| Crystal | Space group | System | Method | Result |
|---|---|---|---|---|
| ordered Sn0.5Si0.5O2 | P2 | N_O defect (site 5 of 6), 8.33% N doping | PBE0 | calculated energy of the lowest unoccupied state relative to the highest occupied state 3.194 eV; net spin magnetisation per cell 1 μB; maximum spin magnetic moment on a single atom 0.595 μB |
| AlInZnS4 | R3m | Ga_In defect, 1 of 4 replaced | HSE06@PBE | calculated energy of the lowest unoccupied state relative to the highest occupied state 2.171 eV |